{"compound": "amorphous InZnO_x (In/Zn = 5/1)", "system": "In atom (bonded to 6 O at 2.07 to 2.33 Å), quenched sample no. 4, free of defects", "method": "r2SCAN with semicore states", "remark": "such values missed their lab check, which had only other elements; a learned potential made the glass", "quadrupole coupling C_Q of ¹¹⁵In [MHz]": -185}
{"compound": "amorphous oxide with a metal composition of In:Ga:Zn = 3:2:1", "system": "In atom (bonded to 6 O; 3.90 Å from the defect) at interstitial H (charge -1; as H on metal; nearest metals In at 1.8 Å, In at 2.2 Å, Zn at 2.8 Å, In at 3.2 Å and Ga at 3.4 Å)", "method": "r²SCAN", "remark": "such values missed their lab check, which had only other elements; a learned potential made the glass; usually not the lowest form at this charge", "quadrupole coupling C_Q of ¹¹⁵In [MHz]": 350, "field-gradient asymmetry η": 0.81}
{"compound": "amorphous InZnO_x (In/Zn = 2/1)", "system": "In atom (bonded to 5 O; 3.95 Å from the defect) at interstitial H (charge -1; as H on metal; nearest metals Zn at 1.7 Å, In at 2.1 Å, In at 2.2 Å, In at 3.0 Å and In at 3.0 Å)", "method": "r²SCAN", "remark": "such values missed their lab check, which had only other elements; a learned potential made the glass; usually not the lowest form at this charge; the sign means little, as η is near 1", "quadrupole coupling C_Q of ¹¹⁵In [MHz]": -235, "field-gradient asymmetry η": 0.93}
{"compound": "amorphous InGaO_x (In/Ga = 2/1)", "system": "In atom (bonded to 4 O and 1 H; to 5 O without the defect; 1.95 Å from the defect) at an O vacancy holding two H (charge 0; as two H on metals; the missing O was bonded to 2 In and 2 Ga; nearest metals Ga at 2.0 Å, Ga at 2.0 Å, In at 2.6 Å, In at 2.6 Å and Ga at 3.5 Å)", "method": "HSE06 on r2SCAN geometries", "remark": "such values missed their lab check, which had only other elements; a learned potential made the glass", "quadrupole coupling C_Q of ¹¹⁵In [MHz]": -285}